Calculated properties

Formula, Space group, System, Functional, Remark, Result
Mo, Im-3m, "Br migration by the interstitial mechanism, under 1 bar of Br2, as if the solution stayed dilute and no compound formed", r2SCAN+rVV10 + harmonic transition-state theory on rescaled r2SCAN geometries and vibrations, "not checked against measurements; the small cell strains the interstitial, raising its energy; the small cell strains the saddle, raising its energy; rough, as the barrier is comparable to kT", log10 of the permeability in atoms/(m s) (100 °C) -99.7; log10 of the permeability in atoms/(m s) (400 °C) -47.8; log10 of the permeability in atoms/(m s) (800 °C) -23.6
IGZO (InGaZnO4), "P2/m, No. 10", "Al-F pair (Al_Zn–F_i), row-ordered Ga/Zn, charge state 0", r2SCAN meta-GGA, such values missed their lab check, "initial-state O 1s binding-energy shift from the perfect crystal (one atom 1.8 Å from the defect's centre) -1.41 eV; initial-state O 1s binding-energy shift from the perfect crystal (one atom 1.9 Å from the defect's centre) -0.50 eV; initial-state O 1s binding-energy shift from the perfect crystal (one atom 2.1 Å from the defect's centre) 0.05 eV; initial-state O 1s binding-energy shift from the perfect crystal (one atom 2.4 Å from the defect's centre) 0.04 eV; initial-state O 1s binding-energy shift from the perfect crystal (one atom 2.8 Å from the defect's centre) -0.13 eV; initial-state O 1s binding-energy shift from the perfect crystal (one atom 3.2 Å from the defect's centre, the 3rd highest in value of 3 sorts there) -0.36 eV"
solid Sn(C4H10Se)2Cl4 (C4H10Se has SMILES CC[Se]CC), -, "molecular crystal, SG P21/c, 2 f.u./primitive cell", rev-vdW-DF2, this method missed its lab check on differences between like compounds, change in zero-point energy on sublimation -3.9 kJ/mol
regular Al-O bond near the interface of Al2O3 on As-terminated In0.5Ga0.5As(001), -, "1.0 Å into the amorphous Al2O3 from interface 1, the upper As-terminated (001) face of In0.5Ga0.5As against Al2O3, total charge 0, reaction: Al-O + H2O → Al-OH + H-O", r2SCAN meta-GGA, one path at one site in one model; the bonds that change differ from those named; the reactants have a lower arrangement; not checked against measurements, energy of the initial state relative to the neutral site alone and H2O in the gas 0.32 eV
gas-phase reaction Ta(NtBu)(NEt2)3 + SiH4 → Ta(NtBu)H(NEt2)2 + SiH3(NEt2), -, -, r2SCAN-D4//PBE0-D3(BJ), not checked against measurements, reaction enthalpy at 298 K 54.3 kJ/mol
"slab model of the monoclinic HfO2 (001) surface (P21/c, free-standing, 12 cation layers)", -, unpassivated, r2SCAN on r2SCAN+rVV10 geometries, not checked against measurements, surface energy (mean of both faces) 1.8 J/m2; energy relative to the bulk monoclinic (P21/c) phase 243.2 meV per cation; magnitude of the difference between its faces' vacuum levels 0.00 eV
α-quartz silica, -, "N-H pair (N_O–H_i), charge +1, spin 1/2, about C1 symmetry, nucleus: O with 2 Si at 1.58 to 1.62 Å, 2.77 Å from the atom with the most spin", PBEsol on HSE06 geometries, -, isotropic ¹⁷O hyperfine coupling a 0.45 MHz; axial ¹⁷O hyperfine coupling b (A∥ = a + 2b) -6.32 MHz; quadrupole coupling eQVzz/h of ¹⁷O -5.12 MHz; net spin on the atom (in its Voronoi cell) 0.036 electrons
the aqueous equilibrium [Co(H2O)6]²⁺ + C3H2O4²⁻ ⇌ [Co(C3H2O4)(H2O)4] + 2 H2O, -, "ligand, in any protonation state: malonate", ωB97M-V/SMD//B3LYP-D4 with no outer waters, this method missed its lab check; the method's mean absolute error on like measurements is 8.1 log units, log10 of the binding constant at 25 °C 12.8; standard Gibbs energy of reaction at 25 °C -72.9 kJ/mol
the gas-phase dissociation BF3(NCMe) → BF2(NCMe) + F, -, NCMe: acetonitrile, r2SCAN-D4//ωB97X-D3(BJ), not checked against measurements, bond dissociation energy at 0 K 5.65 eV
the aqueous equilibrium [Ru(C3H4N2)(H2O)5]²⁺ ⇌ [Ru(C3H4N2)(OH)(H2O)4]⁺ + H⁺, -, "ligand, in any protonation state: pyrazole", ωB97M-V/C-PCM//B3LYP-D4 with no outer waters and a literature proton hydration energy, the same calculation in ωB97M-V/SMD missed its lab check, pKa at 25 °C 6.3
"Zr(NMe2)4 adsorbed on Si(110), with one H on each top Si atom", -, "coverage 0.80 per nm², intact", r2SCAN+rVV10, not checked against measurements, adsorption energy (negative if bound) -0.60 eV
C substituting for one Si atom at a depth of 2.1 Å in Sc-terminated ScSi(010), -, axes c < a < b, r2SCAN+rVV10 on rescaled rev-vdW-DF2 geometries, the same calculation in rev-vdW-DF2 missed its lab check on pure metals, "substitution energy (C taken from gaseous CH4 minus 2 H2, Si returned to solid Si) 3.49 eV"